Calculated properties

SrPdSb in No. 109 / r2SCAN+rVV10 / partial DOS of Sr 4d states at EF per eV and Sr atom: 0.21 / partial DOS of Pd 4d states at EF per eV and Pd atom: 0.28 / partial DOS of Sb 5s states at EF per eV and Sb atom: 0.017 / partial DOS of Sb 5p states at EF per eV and Sb atom: 0.54